Computed values

According to DFT-r2SCAN, fcc scandium dihydride (biaxially strained by +3% in the (001) plane, cell otherwise fixed) has a mean density of states in a window of roughly ±0.2 eV centred on EF of 0.239 states/eV per atom, an avg. Fermi velocity vF of 5.646 10⁵ m/s, an E(ε) − E(0) of 11.08 meV atom⁻¹ and a mean in-plane stress σ∥ (positive = tensile) of 6.449 GPa. According to optB88-vdW, Hf3BC2 (No. 139) (at 16 GPa) has a mean density of states in a window of roughly ±0.2 eV centred on EF of 0.259 states/eV per atom. According to DFT-PBE, TiV4Mo (No. 216) has a mean density of states in a window of roughly ±0.2 eV centred on EF of 1.347 states/eV per atom. According to DFT-r2SCAN, MoReTe4 (No. 187) has a mean density of states in a window of roughly ±0.2 eV centred on EF of 0.321 states/eV per atom, a spin polarization P close to the Fermi level of 75.07 % and a maximum atom-resolved spin moment of 0.844 Bohr magnetons.